DFT results

| formula | symmetry | method | result |
|---|---|---|---|
| RbCrGeSe3 | P21/m | r²SCAN+rVV10 | magnetization M 0.5 μB/atom |
| Np2C3 (neptunium sesquicarbide) | I-43d | r2SCAN meta-GGA | largest on-site spin moment (sphere-integrated) 3.00 Bohr magnetons; mean spin splitting ⟨ΔEs⟩ of the filled bands (topmost 1 eV) 0.021 eV; average spin splitting within 1 eV above the conduction band minimum 0.030 eV; maximum current spin polarization 15 %; stabilization energy of the best altermagnetic state over the best competing magnetic state 3.2 meV per magnetic atom |
| GaNi3Mn2 | P-3m1 | r2SCAN meta-GGA | wavelength of the reflectance dip 430 nm; reflectance at the dip minimum 38 % |
| PuK2CsI6 | R3 | r²SCAN+rVV10 | electron density-of-states effective mass 17 m_e; Nc at 300 K 1.8e+21 cm^-3; gap to the next-higher conduction band in the same spin channel 0.00 eV; ΔE from CBM to opposite-spin CBM 1.71 eV; mdh* 17 m_e; effective density of states in the valence band at 300 K 1.8e+21 cm^-3 |